Calculated properties

MACE-MPA-0 (machine-learned potential) gives the point defect Se_P (6-fold site) in KZn₄P₃ (space group R3̄m, rhombohedral) (substitution level 1/12) a substitution energy E_sub of -0.42 eV.